LAK on r2SCAN geometries predicts that a Ga atom (bonded to 4 O; 2.91 Å from the defect) at an O vacancy (charge 0; the missing O was bonded to 2 In and 1 Ga; nearest metals Ga at 1.5 Å, In at 2.4 Å, In at 2.5 Å, Zn at 2.9 Å and Ga at 2.9 Å) in amorphous In-Ga-Zn-O (In:Ga:Zn = 2:3:1) (remark: such values missed their lab check; a learned potential made the glass) has a ⁷¹Ga NMR quadrupolar coupling parameter C_Q of -10.2 MHz.